Simulation summary

At the binary-encounter-Bethe (BEB) theory on G0W0 levels//ωB97X-D3(BJ) level, gaseous MgCp(SiMe3) (name: (cyclopentadienyl)(trimethylsilyl)magnesium) (remark: not checked against measurements) shows a total EI cross section (70 eV) of 29.0 Å², a total EI cross section (100 eV) of 27.4 Å², a total EI cross section (200 eV) of 21.0 Å², a total EI cross section (500 eV) of 11.9 Å² and a total EI cross section (1000 eV) of 7.15 Å².